Simulation summary

Rh(CH2CHCH2)(CO)2 adsorbed on Rh(111) precovered with 7.9 O per nm², 1.01 nm² cell by rev-vdW-DF2 (remark: the layer rearranges into a higher form than its reference, and a lower one may exist; the search may have missed a lower arrangement of the layer) -> shortest Rh_ads–Rh_surf distance 2.59 angstrom, shortest C–Rh bond length between adsorbate and surface 1.99 angstrom, maximum Rh–C bond distance in the adsorbate 2.20 angstrom, d(C–C) in the adsorbate 1.41 angstrom, internal C-O bond length of the adsorbate 1.17 angstrom